PBEsol run on tetragonal SrBeAsH (P4/nmm), neutral interstitial oxygen, 32-atom cell, from the pure elements finished: formation enthalpy = -3.50 eV
PBEsol run on cubic Sc-Pd-Pb compound ScPd2Pb (Fm-3m), neutral antisite scandium on the palladium sublattice, 32-atom cell, from the pure elements finished: formation enthalpy = 0.82 eV
PET-MAD-S 1.6 (machine-learned potential) run on triclinic Sc6P2S3O (P-1), neutral scandium monovacancy (next to 3 P and 3 S), 36-atom cell, from the pure elements finished: formation enthalpy = 2.66 eV
HSE06 run on rhombohedral cesium thallium oxide (CsTlO2) (R-3m), neutral antisite thallium on the cesium sublattice, 28-atom cell, from the pure elements (remark: doubtful: it includes the strain energy of another functional's geometry) finished: formation enthalpy = 0.93 eV